We ran HSE06 on trigonal ordered Mg₂Si₀.₅Ge₀.₅O₄ (space group P3m1, no. 156) and found that its calculated energy band gap is 5.92 eV. When orthorhombic Cu₂SSe₂Sn (space group Cmc2₁, no. 36) is calculated with r²SCAN0, the calculated energy band gap is 1.34 eV. We ran r²SCAN+SOC on tetragonal Ge₂VW₃ (space group P4/mmm, no. 123) and found that its calculated energy band gap is 0.00 eV. We ran WC on orthorhombic BCFe₂ (space group Amm2, no. 38) and found that its calculated energy band gap is 0.00 eV. When IrRhPt10 (space group I4/mmm) (+1.5% biaxial strain in the (001) plane) is calculated with r²SCAN+rVV10+SOC, the calculated energy band gap is 0.00 eV. When monoclinic Br₆PRb (space group C2/m, no. 12) (constrained to the RbPCl₆ lattice) is calculated with HSE12 (remark: doubtful), the calculated energy band gap is 1.54 eV. When trigonal Al₃CuW₄ (space group P3m1, no. 156) is calculated with MN12-L, the calculated energy band gap is 0.00 eV. When Zr3RhNi2 (space group P4/mmm) is calculated with WC, the calculated energy band gap is 0.00 eV. We ran DD-r²SCANH on rhombohedral CaF₆Ni (space group R3̄, no. 148) ([11̄00] axis strained by +4.5%, remaining dimensions unchanged) and found that its calculated energy band gap is 6.82 eV. We ran HSE03 on SrMgAgSn2 (space group I-4m2) (-1.5% uniaxial strain along [001]) and found that its calculated energy band gap is 0.00 eV. When tetragonal Al₂HfN₄Zn (space group I4̄2m, no. 121) is calculated with DD-RSH-CAM, the calculated energy band gap is 4.35 eV. We ran SOGGA on CdZn2S2Se (space group I-4m2) and found that its calculated energy band gap is 1.29 eV. We ran PBEsol on tetragonal ordered In₀.₅Ga₀.₅BN₂ (space group I4̄2m, no. 121) (under uniaxial strain of +1.6% in the [001] direction) and found that its calculated energy band gap is 1.81 eV. We ran PBEsol on rhombohedral Cd₅MgTe₆ (space group R3, no. 146) and found that its calculated energy band gap is 0.94 eV. When hexagonal Cu₆GeLi (space group P6̄m2, no. 187) (constrained to the PdCu₆Ge lattice) is calculated with LDA, the calculated energy band gap is 0.00 eV. When tetragonal Al₂CuLiSe₄ (space group I4̄2m, no. 121) is calculated with HSE06, the calculated energy band gap is 2.56 eV. When rhombohedral Hg₂Pb₅S₄Se₃ (space group R3m, no. 160) is calculated with HISS, the calculated energy band gap is 1.34 eV. When monoclinic Br₄Cs₂InNa (space group P2/m, no. 10) is calculated with TPSSh, the calculated energy band gap is 3.63 eV. When Y2TeSe3 (space group P-4m2) is calculated with r2SCAN, the calculated energy band gap is 0.00 eV. We ran r²SCAN+rVV10 on tetragonal Al₂CuNb (space group P4/mmm, no. 123) and found that its calculated energy band gap is 0.00 eV. When cubic CoNbSn (space group F4̄3m, no. 216) is calculated with HSE06, the calculated energy band gap is 1.46 eV. When rhombohedral CMgN₂ (space group R3̄m, no. 166) (ε_biax = +0.75% in the (0001) plane) is calculated with HSE12, the calculated energy band gap is 5.58 eV. When trigonal LaO₆PbSb (space group P312, no. 149) is calculated with SOGGA11, the calculated energy band gap is 3.03 eV. We ran HSE06 on Ca2LaY (space group P4mm) and found that its calculated energy band gap is 0.00 eV. When tetragonal ordered Mg₀.₂Hg₀.₈S₀.₂Te₀.₈ (space group I4̄m2, no. 119) (ε_biax = +1.5% in the (001) plane) is calculated with B3PW91, the calculated energy band gap is 0.59 eV. We ran LDA on B2 MnNi (under uniaxial strain of +1.6% in the [110] direction) and found that its calculated energy band gap is 0.00 eV. When unstrained MnNi (L1_0, P4/mmm) is measured, the band gap is 0 eV (a metal, no gap). We ran WC on tetragonal Ga₂Pd (space group I4/mcm, no. 140) and found that its calculated energy band gap is 0.00 eV. We ran optB88-vdW on trigonal ordered Cd₀.₅Hg₀.₅Se (space group P3m1, no. 156) and found that its calculated energy band gap is 0.00 eV. When tetragonal BeGeNa₂S₄ (space group I4̄, no. 82) is calculated with LDA, the calculated energy band gap is 2.70 eV. When monoclinic Cl₂F₂V (space group P2/c, no. 13) is calculated with HSE06+D3(BJ), the calculated energy band gap is 2.29 eV. When tetragonal ordered Sc₄ZrZn₀.₅Hg₀.₅ (space group I4/mmm, no. 139) ([110] axis strained by +2%, remaining dimensions unchanged) is calculated with HSE12s, the calculated energy band gap is 0.00 eV. We ran HSE06 on rhombohedral O₂Si (space group R32, no. 155) (under 5 GPa pressure) and found that its calculated energy band gap is 7.52 eV. When O2Si (phase not stated) at ambient pressure is measured, the band gap is 9.0 eV (indirect).